Crystal & Symmetry & Method & Result \\
\hline
BaSrLi & I4mm & WC & average DOS within approximately ±0.2 eV of the Fermi level 1.344 states/eV per atom \\
Hf4CB3 & No. 123 & LAK & average DOS within approximately ±0.2 eV of the Fermi level 0.412 states/eV per atom \\
MoPd6Al & No. 123 & PBEsol & average DOS within approximately ±0.2 eV of the Fermi level 0.663 states/eV per atom; spin polarization near the Fermi level 19.99 %; VRH shear modulus G 91.81 GPa; Hill-averaged Young's modulus 240.6 GPa; single-crystal elastic constant C11 300.0 GPa; single-crystal elastic constant C12 171.0 GPa \\
InGaNBi & P3m1 & r2SCAN+SOC & average DOS within approximately ±0.2 eV of the Fermi level 0.232 states/eV per atom \\